an optimally tuned hybrid gives Al2CaP2 (space group P6_3/mmc) a computed band gap of 0.98 eV. HSE gives Li2Sn2S3 (space group C2/m) a computed band gap of 0.72 eV. HSE gives α-ZrNI a computed band gap of 2.19 eV. GW (G0W0 from r2SCAN) gives In2CdSiN4 (space group I-42m) (start: r²SCAN) a computed band gap of 1.57 eV.